{"compound": "cubic perovskite TlCdF3", "method": "r2SCAN", "formation energy [eV per atom]": -2.25}